Calculated properties

DFT (r2SCAN) gives a F dopant on a P site in B3 aluminum monophosphide (charge +2, F relaxed off the site) a F self-force constant along the softest principal axis of 3.0 eV/Å², an intermediate principal value of the onsite force-constant tensor Φii of the fluorine atom of 3.9 eV/Å² and an on-site force constant of F along the stiffest direction of 6.9 eV/Å².
DFT (PBEsol) gives F in an interstitial position in zinc monoxide (charge -1) a F self-force constant along the softest principal axis of 7.8 eV/Å², an intermediate principal value of the onsite force-constant tensor Φii of the fluorine atom of 11.3 eV/Å² and an on-site force constant of F along the stiffest direction of 11.3 eV/Å².
DFT (r2SCAN) gives a F dopant on an As site in aluminium arsenide (charge +2, F relaxed off the site) a F self-force constant along the softest principal axis of 2.9 eV/Å², an intermediate principal value of the onsite force-constant tensor Φii of the fluorine atom of 3.7 eV/Å² and an on-site force constant of F along the stiffest direction of 6.5 eV/Å².
DFT (PBEsol) predicts that F in an interstitial position in sapphire (aluminum(III) oxide) (charge -1) has a F self-force constant along the softest principal axis of 13.3 eV/Å², an intermediate principal value of the onsite force-constant tensor Φii of the fluorine atom of 13.3 eV/Å² and an on-site force constant of F along the stiffest direction of 27.5 eV/Å².
DFT (PBEsol) gives a F substitutional in elemental silicon (neutral, 1 unpaired electron, F relaxed off the site, like an interstitial beside a vacancy) (remark: rough, as its spin state depends on the k-points; rough, as an atom is too loosely held to be harmonic) a F self-force constant along the softest principal axis of 1.0 eV/Å², an intermediate principal value of the onsite force-constant tensor Φii of the fluorine atom of 1.5 eV/Å² and an on-site force constant of F along the stiffest direction of 21.6 eV/Å².
DFT (PBEsol) gives interstitial F in 3C-SiC (F-43m) (charge +1) (remark: from a small supercell, whose images affect the defect strongly; rough, as an atom is too loosely held to be harmonic) a F self-force constant along the softest principal axis of 1.7 eV/Å², an intermediate principal value of the onsite force-constant tensor Φii of the fluorine atom of 6.5 eV/Å² and an on-site force constant of F along the stiffest direction of 38.5 eV/Å².
hybrid DFT (HSE06) predicts that F on O's site in rutile GeO2 (P42/mnm) (charge +1) has a F self-force constant along the softest principal axis of 5.5 eV/Å², an intermediate principal value of the onsite force-constant tensor Φii of the fluorine atom of 8.7 eV/Å² and an on-site force constant of F along the stiffest direction of 13.9 eV/Å².
hybrid DFT (HSE06) gives a F dopant on an O site in magnesium monoxide (charge +1) a diagonal element of the isotropic on-site force-constant matrix of F of 5.8 eV/Å².
hybrid DFT (HSE06) gives F on As's site in cubic BAs (F-43m) (charge +1, 1 unpaired electron, F relaxed off the site) (remark: from a small supercell, whose images affect the defect strongly) a F self-force constant along the softest principal axis of 2.9 eV/Å², an intermediate principal value of the onsite force-constant tensor Φii of the fluorine atom of 3.0 eV/Å² and an on-site force constant of F along the stiffest direction of 23.9 eV/Å².
hybrid DFT (HSE06) predicts that F in an interstitial position in cubic carbon (Fd-3m) (charge +1) (remark: from a small supercell, whose images affect the defect strongly; rough, as an atom is too loosely held to be harmonic) has a F self-force constant along the softest principal axis of 5.3 eV/Å², an intermediate principal value of the onsite force-constant tensor Φii of the fluorine atom of 24.1 eV/Å² and an on-site force constant of F along the stiffest direction of 103 eV/Å².
DFT (r2SCAN) predicts that a F dopant on an O site in alpha-gallium sesquioxide (charge +1) has a F self-force constant along the softest principal axis of 4.6 eV/Å², an intermediate principal value of the onsite force-constant tensor Φii of the fluorine atom of 7.3 eV/Å² and an on-site force constant of F along the stiffest direction of 10.5 eV/Å².